DFT results

Task: estimate the DFT-r2SCAN result for cubic indium(III) phosphide(110) surface (F-43m, no. 216) (10.5 Å thick film) (remark: doubtful: it includes the strain energy of another functional's geometry).
Answer: surface energy 0.72 J/m²
As measured, it has a surface energy of 0.86 J/m² ((110) face, fracture surface energy).

Task: estimate the PBE+D3 result for 1H-AlCaSi(11-20) surface (P-6m2, no. 187) (6.3 Å thick film) (remark: doubtful: it includes the strain energy of another functional's geometry).
Answer: surface energy 1.21 J/m²

Task: estimate the DFT-PBEsol result for orthorhombic BaSn(001) surface (Cmcm, no. 63) (9.5 Å thick film).
Answer: surface energy 0.60 J/m²

Task: estimate the PET-MAD-S 1.6 (machine-learned potential) result for the (001) surface of SrCuO2 (Cmcm) (5.9 Å film).
Answer: surface energy 1.07 J/m²